Computed values

According to SevenNet-0+D3(BJ) (machine-learned potential), AsBe₂P₃Sn₂ [C2, no. 5] (remark: without LO-TO splitting) has a highest zone-center phonon of 569 cm-1.
According to LDA, YZn₂ [P6/mmm, no. 191] has a volume of 18.6 Å³/atom.